Compound & Space group & System & Functional & Remark & Result \\
\hline
h-BN & - & complex formed by a C-for-N substitution and a B-on-N antisite, at the measured lattice, charge +3, atom: N with 4 B at 1.54 to 1.58 Å, 1.5 Å from the defect & HSE06 ΔSCF on r2SCAN geometries & such values missed their lab check & N 1s core-level shift relative to the perfect crystal 4.56 eV \\
β-Si3N4 & P63/m & interstitial Rh, charge -3, atom: N with 4 Si at 1.79 to 1.93 Å, 2.8 Å from the defect & PBEsol ΔSCF on r2SCAN geometries & such values missed their lab check; metastable, as the same atoms form a lower defect & ΔE$_{B}$(N 1s) relative to the same site in the perfect lattice -2.94 eV; N 1s binding energy minus its site-averaged value in the defect-free lattice -2.84 eV \\
Si3N4 on Si(111) & - & N atom (bonded to 1 H at 1.02 Å and 2 Si at 1.71 to 1.76 Å; 2.9 Å from the defect's centre; 5.6 Å into the amorphous Si3N4 from the other interface) at an N vacancy (charge +1; 3.6 Å into the amorphous Si3N4 from the interface) in a stack & HSE06 ΔSCF & atoms' shifts narrowly missed their lab check; one small model of the interface; atoms move off their sites & N 1s binding energy shift relative to the average inside the defect-free amorphous Si$_{3}$N$_{4}$ 1.75 eV \\
bare monoclinic ZrO2(-111) & - & N atom (bonded to 2 C and Sn, and to Zr of the surface; one of 2 alike) of intact adsorbed Sn(NMe2)4, coverage 0.75 per nm² & r2SCAN ΔSCF on r2SCAN+rVV10 geometries & not checked against measurements & ΔBE(N 1s) relative to N bound to 2 C and Sn in TDMASn vapor -0.41 eV; initial-state N 1s CLS (ref.: N bonded to 2 C and Sn in gas-phase Sn(NMe2)4) 0.79 eV; core-hole screening contribution to the nitrogen 1s shift relative to N bonded to 2 C and Sn in gaseous Sn(NMe2)4 -1.20 eV \\
Si$_{3}$N$_{4}$ on the polar planes of Al$_{0.25}$Ga$_{0.75}$N & - & N atom (bonded to 1 H at 1.01 Å and 3 Ga at 1.95 to 1.96 Å; bonded to the added H; 4.0 Å into the Al0.25Ga0.75N from the interface at the metal face (0001) of Al0.25Ga0.75N) at interstitial H (charge +1; 3.9 Å into the Al0.25Ga0.75N from the interface at the metal face (0001) of Al0.25Ga0.75N) in a stack & r2SCAN ΔSCF on HSE06 geometries & atoms' shifts narrowly missed their lab check; one small model of the interface & N 1s core-level shift relative to the same atom in the defect-free structure 1.31 eV \\
bare monoclinic HfO2(001) & - & N atom (in C10H30N5Ta; bonded to 2 C and Ta, and to Hf of the surface; N-C 1.48 Å, N-Ta 2.70 Å, N-surface Hf 2.25 Å) of reacted Ta(NMe2)5 (split into C8H24N4Ta (on Hf and O) and C2H6N (on Hf)), coverage 0.95 per nm² & PBEsol ΔSCF on r2SCAN+rVV10 geometries & not checked against measurements; the surface is metastable, as it has a lower form; includes a rearrangement of the slab; other products may be lower & N 1s core-level shift referenced to N with 2 C neighbours and one Ta neighbour in Ta(NMe2)5 vapour, averaged over 5 such atoms 0.05 eV \\
Si(100)(2×1) with 0.5 ML OH and 0.5 ML H paired on each dimer, with OH confined to one side of the row & - & N atom (in C16H41HfN4; bonded to 2 C and Hf; one of 3 alike) of reacted Hf(NEt2)4 (turned into C16H41HfN4 (with H from the slab, on O)), coverage 0.42 per nm² & HSE06 ΔSCF on r2SCAN+rVV10 geometries & not checked against measurements; the surface is metastable, as it has a lower form; other products may be lower & N 1s binding energy shift with respect to N bonded to 2 C and Hf in gas-phase tetrakis(diethylamido)hafnium -0.53 eV \\
bare Cu(111) & - & N atom (bonded to 2 C and Zr; N-C 1.45 Å, N-Zr 2.06 Å) of intact adsorbed Zr(NEtMe)4, coverage 0.67 per nm² & PBEsol ΔSCF on r2SCAN+rVV10 geometries & not checked against measurements & core-level N 1s binding-energy shift (relative to N bonded to 2 C and Zr in gaseous Zr(NEtMe)4, after adding the adsorbate-free surface's work function) 0.07 eV \\
wurtzite AlN & P63mc & Be on Al's site next to Ge on Al's site, charge 0, atom: N with 1 Ge at 1.86 Å, 2 Al at 1.90 Å and 1 Be at 1.92 Å, 1.9 Å from the defect & HSE06 ΔSCF on r2SCAN geometries & such values missed their lab check & N 1s core-level shift relative to the perfect crystal 0.29 eV \\
Si0.5Ge0.5(100), with OH on each dimer's Si and H on its Ge, on alternate sides of the row & - & N atom (in C6H18N3Ti; bonded to 2 C and Ti; one of 3 alike) of the adsorbed product of the step O-H* + Ti(NMe2)4 → O-Ti(NMe2)3* + HNMe2, coverage 0.82 per nm² & HSE06 ΔSCF on r2SCAN+rVV10 geometries & not checked against measurements; one random arrangement of the alloy; the product may have lower forms & shift in nitrogen 1s binding energy from that of nitrogen bonded to 2 C and Ti in gaseous tetrakis(dimethylamino)titanium -0.48 eV \\
Ru(0001) slab with H adatoms in threefold fcc sites at full monolayer coverage & - & N atom (in a molecule with no bond to the surface; bonded to 2 C and Si) of intact adsorbed SiMe3(NEt2), coverage 0.99 per nm² & PBEsol ΔSCF on r2SCAN+rVV10 geometries & not checked against measurements; at best metastable, as a reacted form is lower; the hole is probably overscreened in this small cell & core-level N 1s binding-energy shift (relative to N bonded to 2 C and Si in gaseous SiMe3(NEt2), after adding the adsorbate-free surface's work function) -0.75 eV \\
bare Mo(110) & - & N atom (bonded to C and Mo, and to Mo of the surface; one of 2 alike) of intact adsorbed Mo(NtBu)2(NMe2)2, coverage 0.65 per nm² & RPBE ΔSCF on r2SCAN+rVV10 geometries & not checked against measurements; at best metastable, as a reacted form is lower & core-level N 1s binding-energy shift (relative to N bonded to C and Mo in gaseous Mo(NtBu)2(NMe2)2, after adding the adsorbate-free surface's work function) -0.71 eV \\
pseudomorphic Al0.25Ga0.75N on GaN(0001) & - & N atom (bonded to 1 Al at 1.89 Å and 3 Ga at 1.93 to 1.98 Å; 3.2 Å from the defect's centre; 1.0 Å into the Al0.25Ga0.75N from the interface at the Ga face (0001) of GaN) at an N vacancy (charge -1; 1.0 Å into the Al0.25Ga0.75N from the interface at the Ga face (0001) of GaN) in a stack & PBEsol ΔSCF on HSE06 geometries & atoms' shifts narrowly missed their lab check; one small model of the interface; the alloy is an ordered stand-in; includes this model's interface dipole & N 1s XPS peak shift towards higher binding energy from the mean peak position inside defect-free GaN -0.61 eV; initial-state N 1s CLS vs. the mean line of the defect-free GaN interior -0.59 eV; core-hole relaxation part of the N 1s chemical shift with respect to the mean line inside the defect-free GaN -0.02 eV \\
SiO$_{2}$ on the polar planes of GaN & - & N atom (bonded to 1 H at 1.01 Å and 3 Ga at 1.93 to 1.95 Å; bonded to the added H; 0.9 Å into the GaN from the interface at the N face (000-1) of GaN) at interstitial H (charge +1; 0.1 Å into the amorphous SiO2 from the interface at the N face (000-1) of GaN) in a stack & r2SCAN ΔSCF on HSE06 geometries & atoms' shifts narrowly missed their lab check; one small model of the interface & N 1s XPS peak shift towards higher binding energy from the mean peak position inside defect-free GaN 1.16 eV \\